DFT results

Crystal, Space group, System, Theory, Remark, Result
RuIr7, Fm-3m, -, HSE06, -, density of states within about 0.4 eV of the Fermi level 0.739 states/eV per atom
Pt3Cu2Al3, P4mm, "Co substituting for Cu (next to 8 Al and 4 Pt), 1 in 8", PBEsol, -, density of states within about 0.4 eV of the Fermi level 0.396 states/eV per atom
BaCu6As2, P4/mmm, -, rev-vdW-DF2, -, density of states within about 0.4 eV of the Fermi level 0.301 states/eV per atom
L12 Fe3Pt, Pm-3m, "V substituting for Fe, 1 in 24", r2SCAN, doubtful, density of states within about 0.4 eV of the Fermi level 0.809 states/eV per atom; spin polarisation near the Fermi level -68.83 %; net spin moment of the cell 66.16 μB; largest spin moment on one atom 2.969 μB